Computed values

formula & symmetry & theory & remark & energy of mixing ΔE_mix (reference states: Si₂N₂O and Ge₂N₂O, both in space group Cmc21) [meV atom⁻¹] \\
\hline
triclinic SiGe₃N₄O₂ & P1, no. 1 & RPBE & doubtful: it includes the strain energy of another functional's geometry & 2.912 \\